First-principles data

BaS6 in C2/c was studied in r2SCAN, where its average nearest-neighbor distance around Ba (CN = 8) equals 3.304 Å.
Within HSE06, Ba$_3$SrO$_8$ in #69 is found to have an average nearest-neighbor distance around Ba (CN = 8) of 2.718 Å.
Within PBEsol, Ba$_3$CaRu$_4$O$_{12}$ in #38 is found to have an average nearest-neighbor distance around Ba (CN = 8) of 2.735 Å.
BaSrAg$_4$Sn$_2$S$_4$Se$_4$ in #3 was studied in HSE06, where its average nearest-neighbor distance around Ba (CN = 8) equals 3.415 Å and its average nearest-neighbor distance around Sr (CN = 8) equals 3.323 Å.
Within r2SCAN, BaSrGa$_4$Te$_8$ in #21 is found to have an average nearest-neighbor distance around Ba (CN = 8) of 3.602 Å.
Within r2SCAN, BaCdCu$_4$O$_6$ in #12 is found to have an average nearest-neighbor distance around Ba (CN = 8) of 2.705 Å and an average nearest-neighbor distance around Cd (CN = 8) of 2.583 Å.